When Ag incorporated on the C sublattice (Ag_C) in 4H-carborundum (#186) (4H polytype, C(h) site, q = +3, no phonon-carrier scattering, defect concentration 1×10²⁰ cm⁻³, T = 300 K, RTA) is calculated with PBEsol (partly with r2SCAN force constants) + T-matrix and Boltzmann transport (remark: the same calculation in r2SCAN missed its lab check on dopants that give free carriers; the defect's scattering is probably a little low; from a small supercell, whose images affect the defect strongly), the frequency below which phonons carry 50% of the heat is 4.7 THz and the mean free path below which phonons carry 50% of the heat is 270 nm.